compound  case  method  remark  result
bare Ru(0001)  (cyclopentadienyl)trimethoxohafnium adsorbed on a full inhibitor layer of aniline (bound by aniline → C6H6N* + ½ H2; 1.9 per nm²), 1.57 nm² cell  transition-state theory on optB88-vdW//r2SCAN+rVV10  not checked against measurements; with estimated vibrations  Arrhenius activation energy for molecular desorption (250 °C) 1.14 eV; 150 °C rate constant for desorption as the intact molecule, as log10(k/s⁻¹) 9.4; 250 °C rate constant for desorption as the intact molecule, as log10(k/s⁻¹) 12.1
HfF₄ adsorbed on OH-terminated amorphous SiO₂ (4.1 OH nm⁻²)  coverage 0.69 per nm², intact  RPBE-D3//r2SCAN+rVV10  the same calculation in r2SCAN+rVV10 missed its lab check; one small patch, and a learned potential made the glass; the surface is metastable, as it has a lower form  adsorption energy E_ads (negative = exothermic) -1.01 eV